Formula & Space group & Case & Method & DOS within ~0.2 eV of E$_F$ [states/eV per atom] \\
\hline
RuCuAl$_4$ & #97 & uniaxially strained by +1% along [110] & r2SCAN & 0.480 \\
NbPtSe4 & P2/m & fixed VPtSe4 cell & LDA & 0.638 \\